First-principles data

LaAs in P63/mmc, started as wurtzite by HSE06+D3(BJ)+SOC → calculated minimum direct band gap 0.840 eV
GeSi3C6 in Cm, ε_biax = -2% in the (001) plane by PBEsol+D3 → density of states N(E) averaged over approximately E_F ± 0.2 eV 0.171 states/eV per atom